Calculated properties

Q: What does DFT (PBEsol) give for perovskite GdScO3 ((111) film at -2% biaxial strain, space group P21/c) (remark: not checked against measurements)?
A: The lowest non-acoustic phonon frequency at the gamma point (20-atom cell, LO-TO splitting omitted) is 81 cm^-1 and the highest long-wavelength optical phonon frequency (20-atom cell, no longitudinal-transverse splitting) is 674 cm^-1.

Task: estimate the DFT (PBEsol) result for rutile TiO2 with 1 B for Ti and 1 interstitial H in 16 formula units (lowest arrangement found, stress-free, space group P1) (remark: not checked against measurements; the rutile cell can't hold a distortion that may lower it).
Answer: lowest non-acoustic phonon frequency at the gamma point (49-atom cell, LO-TO splitting omitted) 64 cm^-1 and highest long-wavelength optical phonon frequency (49-atom cell, no longitudinal-transverse splitting) 3158 cm^-1